First-principles data

MgCdSi2P4 (space group I-4) by r2SCAN meta-GGA → density 3.125 g/cm³, mean distance to the nearest neighbour 2.329 Å, lattice constant a 5.702 Å, lattice constant c 10.36 Å, mean distance from Cd to its 4 nearest neighbours 2.574 Å, mean distance from Mg to its 4 nearest neighbours 2.535 Å